DFT results

Crystal, Method, Remark, Si-H distance in the transition state (breaking bond) [Å], Magnitude of the transition state's imaginary frequency (rigid slab) [cm-1], Net Bader charge on the adsorbate in the transition state [e], Zero-point correction to the forward barrier [eV]
"H transfer to the surface, SiH₃OC(CH₃)(CHC(CH₃)(O))* → SiH₂OC(CH₃)(CHC(CH₃)(O))* + H*, on Si-terminated NiSi₂(111)", rev-vdW-DF2, -, 1.74, 236, -1.57, -0.04
the reaction SiH3Cl* → SiH2Cl* + H* on Si-terminated hexagonal MoSi2(10-11), rev-vdW-DF2, the saddle is mainly another motion than the bond's breaking; further bonds break past the saddle, 1.51, 47, -0.03, -0.03